First-principles data

compound & symmetry & theory & bulk modulus K [GPa] \\
\hline
Ca3Fe2Pd2As4 & C2/m & r²SCAN & 80 \\